| compound | symmetry | theory | single-axis rms displacement u_rms (Sr, 298 K) [Å] | single-axis rms displacement u_rms (Tb, 298 K) [Å] | single-axis rms displacement u_rms (O, 298 K) [Å] |
|---|---|---|---|---|---|
| SrTb2O4 | Pnma, no. 62 | r2SCAN | 0.082 | 0.065 | 0.082 |